Computed values

At the MACE-MPA-0+D3(BJ) (machine-learned potential) level, Zr₃HfO₈ in P1 shows a volume of 11 Å³/atom.
At the DFT (PBEsol) level, the (100) face of WTa in Cmmm (4.9 Å film) shows a work function of 3.1 eV.